First-principles data

| formula | space group | method | remark | magnetic moment [μB per atom] |
|---|---|---|---|---|
| AlV3O6 | Ia-3 | r2SCAN+U | - | 0.00 |
| orthorhombic In₂WO₅(O₂) | Pna2₁, #33 | r2SCAN+rVV10 | - | 0.00 |
| triclinic TlMg₂OsO₆ | P-1, #2 | DFT-HSE06 | - | 0.00 |
| rhombohedral Zr₂CN | R-3m, #166 | DFT-r2SCAN | - | 0.00 |
| monoclinic In₂Ge₂Te₅ | P2₁/m, #11 | r2SCAN+rVV10 | - | 0.00 |
| tetragonal CaLa₃Mg₅ | P4/nmm, #129 | DFT-r2SCAN | the magnetic order is undecided | 0.01 |
| Ti6Mn6Co3Ga2Si | P-3m1 | DFT-r2SCAN | - | 0.28 |
| cubic In₈C | Fm-3m, #225 | DFT-r2SCAN | - | 0.00 |